Simulation summary

According to r2SCAN molecular dynamics, the recoil ejection of CuH from the surface of initially clean Cu(111) with 9.1 H atoms added per nm² (outward-normal kick to the whole CuH group incl. shared ligands, 9 Cu-Cu, 1 Cu-H and 2 H-Cu bonds to the surface, Cu 0.93 Å below the highest atom, 0.66 nm² cell, 0 K) (remark: this method missed its lab check on differences between elements' cohesive energies; it passes close to another atom) has a threshold recoil energy (at which the Cu leaves as Cu) of 5.30 eV. According to G0W0@ωB97X-D3(BJ)//ωB97X-D3(BJ), gaseous GaMe2(NSi2H6) (name: (disilylamido)dimethylgallium) (remark: not checked against measurements) has a binding energy of occupied level 14 (counted from the highest, with levels of like energy grouped) of 22.0 eV, a binding energy of occupied level 15 (counted from the highest, with levels of like energy grouped) of 22.2 eV, a binding energy of occupied level 16 (counted from the highest, with levels of like energy grouped) of 24.9 eV, a binding energy of occupied level 17 (counted from the highest, with levels of like energy grouped) of 25.9 eV and a binding energy of occupied level 18 (counted from the highest, with levels of like energy grouped) of 26.1 eV. At the r2SCAN-D4//ωB97X-D3(BJ) level, a gas-phase ligand-exchange intermediate (reactants MoF5 + AlI3, products MoF4I + AlFI2) (doublet intermediate bearing both the old and the new bond) (remark: not checked against measurements) shows an enthalpy at 298 K relative to the separated reactants of -138.2 kJ/mol. According to transition-state theory on rev-vdW-DF2//r2SCAN+rVV10, the ligand transfer F* + HI → I* + HF, which hands I to a top Al atom (originally bonded to 6 F) on (01-12) surface of α-AlF3 at its hexacoordinate site (cell area 1.92 nm²) (remark: r2SCAN+rVV10 missed its lab check on barriers; a higher saddle may lie on the way; the barrier may be largely the molecule's release from another site; the products lie above the transition state) has a log10 of the rate of crossing the barrier in s⁻¹ (from the gas at 1 Torr, per free site, 150 °C) of -1.0, a log10 of the rate of crossing the barrier in s⁻¹ (from the gas at 1 Torr, per free site, 250 °C) of -0.2, a log10 of the rate of crossing the barrier in s⁻¹ (from the gas at 1 Torr, per free site, 350 °C) of 0.3, a log10 of the rate constant of crossing the barrier in s⁻¹ (from the adsorbed state, 150 °C) of 1.7, a log10 of the rate constant of crossing the barrier in s⁻¹ (from the adsorbed state, 250 °C) of 3.9 and a log10 of the rate constant of crossing the barrier in s⁻¹ (from the adsorbed state, 350 °C) of 5.4.